GeSb2Te4 [R3m], Mg substituting for Sb (site 2 of 2), 1 in 8; DFT (LDA) (remark: doubtful: it includes the strain energy of another functional's geometry); energy of substitution -1.61 eV
tetragonal CsKY2Cd2N4 [I-42m]; DFT-r2SCAN; Voigt–Reuss–Hill shear modulus 16.44 GPa; E_Hill 43.66 GPa; highest zone-center phonon frequency of the computed cell 548.2 cm⁻¹; E_mix (ref. CsYCdN2 and KYCdN2, both P-4m2) 6.569 meV atom⁻¹; Poisson's ratio ν_H in the Hill approximation 0.328
orthorhombic ordered Ga0.25Sc0.75N [Pmmm], point defect V_N^{0} (site 2 of 3), 32 atoms/cell; DFT-PBEsol; mean radial displacement of the defect's first coordination shell (positive outward) 0.062 angstrom; largest displacement of a host atom 0.093 angstrom
rhombohedral RbCl [R-3m], point defect Se_Cl, doped at 1 in 16, biaxially strained by +1% in the (111) plane; LAK; total spin magnetic moment of the cell 1 Bohr magnetons; maximum site-projected spin moment 0.529 Bohr magnetons
tetragonal KLaTi2O6(100) surface [I-42m], 10.9 Å slab; DFT-PBEsol; ionisation energy 6.20 eV
rhombohedral ScAlCO [R-3m], point defect P_C, 1-in-8 replacement; DFT (LDA) (remark: doubtful: it includes the strain energy of another functional's geometry); energy of substitution -0.04 eV
rhombohedral HfSn2S6 [R-3]; PET-OMat-S+D3(BJ) (machine-learned potential); Voigt–Reuss–Hill shear modulus 23.52 GPa; E_Hill 59.26 GPa; C11 122.5 GPa; C12 38.22 GPa; C13 15.55 GPa; C33 43.08 GPa
HfZr2S6 [P-3m1], neutral Zr-on-Hf antisite, 36-atom cell; r²SCAN+D3(BJ); mean radial displacement of the defect's first coordination shell (positive outward) 0.022 angstrom; largest displacement of a host atom 0.022 angstrom